Computed values

compound, functional, remark, highest occupied level relative to the bulk valence band maximum [eV], lowest empty level relative to the bulk conduction band minimum [eV]
the Σ19 (532)[-111] symmetric tilt grain boundary in diamond-cubic Si, PBEsol, "from thin grains and few k-points, so it can be tenths of an eV off", -0.11, 0.19
Σ11 (77-1)/(-5-57)[1-10] asymmetric tilt grain boundary in rock-salt MgO, r²SCAN, "from thin grains and few k-points, so it can be tenths of an eV off; the two grains' band edges are offset, which narrows the gap", 0.83, -1.46
(210) twin boundary of monoclinic HfO2, r²SCAN, "from thin grains and few k-points, so it can be tenths of an eV off; the two grains' band edges are offset, which narrows the gap; a lower structure may exist", 0.00, -0.03
"[1-10]-axis Σ17 (223) STGB in C (A4, diamond structure)", PBEsol, "from thin grains and few k-points, so it can be tenths of an eV off; a lower structure may exist", -0.26, -0.18